At the PET-OMat-S (machine-learned potential) level, tetragonal Al1 Cu6 Mo1 (P4/mmm) shows a bulk modulus of 144 GPa.
According to PBEsol, tetragonal Al1 Ga2 In2 Sb5 (I-4m2) has a bulk modulus of 48 GPa.
At the PET-OMAD-S (machine-learned potential) level, Ti2InSb3 (P-4m2) shows a bulk modulus of 93 GPa.
According to HSE06, ZrInZn2 (P4/mmm) has a bulk modulus of 97 GPa.
At the PET-OMAD-S (machine-learned potential) level, MgScPtRh (F-43m) shows a bulk modulus of 137 GPa.
According to r2SCAN, cubic P4 Sc1 Y3 (Pm-3m) has a bulk modulus of 92 GPa.
According to rVV10, monoclinic Br3 Cl1 Cu2 (Pm) has a bulk modulus of 21 GPa.
According to r2SCAN, orthorhombic C1 F1 Lu1 N2 (Cmcm) has a bulk modulus of 100 GPa.
At the PBEsol level, rhombohedral potassium tin tribromide (KSnBr3) (R3c) shows a bulk modulus of 19 GPa.
According to PBEsol, K2Pd3Te4 (Fmmm) has a bulk modulus of 19 GPa.
According to PET-MAD-S 1.6 (machine-learned potential), orthorhombic Cd3 Te4 Zn1 (Pmm2) has a bulk modulus of 40 GPa.
According to r2SCAN, cubic Ir1 Sr2 (Fm-3m) has a bulk modulus of 42 GPa.